Calculated properties

r²SCAN predicts that a CaZn(110) slab [Pm$\bar{3}$m, No. 221] (10.2 Å film) has an E$_{vac}$ − E$_{F}$ of 3.10 eV.
HSE06+D3(BJ) gives a sheet of Hf2VTe6 [C2/m] (2 layers) an E$_{vac}$ − E$_{F}$ of 5.41 eV.
GGA-PBEsol gives a SrPtPdO$_{6}$(11$\bar{2}$0) slab [P312, No. 149] (7.8 Å film) an E$_{vac}$ − E$_{F}$ of 6.29 eV.
GGA-PBEsol predicts that the (110) surface of MgCu2In [Fm-3m] (8.9 Å film) (remark: doubtful) has an E$_{vac}$ − E$_{F}$ of 4.11 eV.